Simulation summary

Compound	Space group	Case	Functional	Remark	Result	observed
As4 Sn3	P-43m, #215	1 GPa	MACE-MPA-0+D3(BJ) (machine-learned potential)	-	average volume per atom 27.2 Å^3/atom	-
Bi1 Hf4 Ni4 Sb3	P2_1/m, #11	-	r2SCAN+rVV10	-	average volume per atom 20.9 Å^3/atom	-
Pb5Te2I6	C2/m	-	r2SCAN+rVV10	-	heat of formation -0.79 eV per atom	-
CsCl-type BaS	-	-	HSE06 hybrid DFT	-	electron effective mass 0.38 m₀	-
C4H5BrN2O	P-1, #2	3 GPa	r2SCAN+D4	doubtful	electron effective mass 2.28 m₀	-
Au1 C2 Cd1 Hf4	P-6m2, #187	at the lattice parameters of Hf4AuZnC2	GGA-PBEsol	-	density of states within about 0.2 eV of the Fermi energy 0.515 states/eV per atom	-
CrC	Fm-3m	-	GGA-PBEsol	-	crystallographic density D_x 6.460 g cm⁻³; average nearest-neighbor distance 2.019 angstrom; lattice constant a 4.037 angstrom; average Cr-site bond length (6 nearest neighbors) 2.019 angstrom	a = 4.03 Å (NaCl type)
B1 Mn2	I4/mcm, #140	-	PBEsol+DMFT	-	long-time d-shell moment in the paramagnet (maximum over sites) 0.370 μ_B; largest unscreened (instantaneous) d-shell local moment 1.981 μ_B; quasiparticle mass enhancement 1.469	-
Cu2 Pd2 Sn1	C2/m, #12	-	GGA-PBEsol	-	average volume per atom 14.5 Å^3/atom	-
AlSiO3	P-31m	+1.5% biaxial strain in the (0001) plane	vdW-DF2	-	computed minimum vertical band gap 4.860 eV	-
rock-salt MgS	Fm-3m	-	GGA-PBEsol	-	mean clamped-ion dielectric constant 5.479; orientationally averaged refractive index in the long-wavelength limit 2.341; optical birefringence (extraordinary minus ordinary) 0.000	electronic permittivity 5.11 (rock-salt), refractive index 2.271 (at 589 nm, 298 K)
Ag2 O4 Si1 Zn1	I-4, #82	-	GGA-PBEsol	-	computed minimum vertical band gap 0.629 eV	-
C6H2Ga2Cl2O4	P-1, #2	-	HSE06+D3	-	distance from Cl to its farthest first-shell neighbor 2.123 angstrom	-
N2 Zn3	P6_3/mmc, #194	-	SCAN+rVV10	-	average volume per atom 11.5 Å^3/atom	-
Ag1 Cu1 In2 S4	C2, #5	-	MACE-MPA-0 (machine-learned potential)	-	average volume per atom 23.6 Å^3/atom	-
Al3 Au1 O6	P-1, #2	2 GPa	r2SCAN meta-GGA	-	hole effective mass m_h* harmonically averaged over directions 2.096 m₀; optical transition energy (median) 7.322 eV	-